Calculated properties

HSE06@PBE run on Mg2Si2AsP3 (space group C2, no. 5) finished: calculated band gap = 1.9 eV